First-principles data

With r2SCAN, we obtain for PrCoC2 (praseodymium cobalt carbide) (No. 9) an average Bader charge of Pr of 1.73 e, an average Bader charge of Co of 0.14 e and an average Bader charge of C of -0.94 e.